Simulation summary

A Zn atom (bonded to 3 O and 1 H; to 4 O without the defect; 1.80 Å from the defect) at interstitial H (charge -1; as H on metal; nearest metals Ga at 1.6 Å, Zn at 1.8 Å, Ga at 2.8 Å, Ga at 2.9 Å and Ga at 3.0 Å) in amorphous In-Ga-Zn oxide (In:Ga:Zn = 1:4:1) was studied in r²SCAN (remark: such values missed their lab check; a learned potential made the glass; usually not the lowest form at this charge), where its QCC C_Q for Zn-67 equals 23.3 MHz and its electric field gradient asymmetry parameter equals 0.85.

Within LAK on r2SCAN geometries, a Zn atom (bonded to 4 O and 1 H; to 4 O without the defect; 1.89 Å from the defect) at an O vacancy with one H 2.1 Å away (charge -1; as H on metal; the missing O was bonded to 1 Ga and 2 Zn; the metals nearest to the vacant site are Ga at 1.5 Å, Zn at 1.6 Å, Zn at 1.9 Å, Ga at 3.3 Å and Zn at 3.4 Å) in a-In–Ga–Zn–O with cation ratio In:Ga:Zn = 1:1:4 (remark: such values missed their lab check; a learned potential made the glass; it may ionize in a larger cell; metals trap two of the electrons, and in HSE06 such forms are almost never as stable as charge +1) is found to have a QCC C_Q for Zn-67 of 18.3 MHz.

A Zn atom (bonded to 4 O at 1.91 to 2.08 Å) in gallium zinc oxide (amorphous, 1 Ga per 5 Zn) (defect-free, quenched sample 3) was studied in r²SCAN (remark: such values missed their lab check; a learned potential made the glass), where its QCC C_Q for Zn-67 equals -21.5 MHz and its electric field gradient asymmetry parameter equals 0.49.

Within r²SCAN, a Zn atom (bonded to 5 O; to 4 O without the defect; 3.34 Å from the defect) at an O vacancy with one H 3.6 Å away (charge -1; as H on metal; the missing O was bonded to 2 Ga and 1 Zn; the metals nearest to the vacant site are Ga at 1.5 Å, Ga at 1.6 Å, Zn at 2.1 Å, Ga at 3.2 Å and Ga at 3.2 Å) in gallium zinc oxide (amorphous, 2 Ga per 1 Zn) (remark: such values missed their lab check; a learned potential made the glass; metals trap two of the electrons; includes a lasting rearrangement of the glass; the sign means little, as η is near 1) is found to have a QCC C_Q for Zn-67 of 15.7 MHz and an electric field gradient asymmetry parameter of 0.99.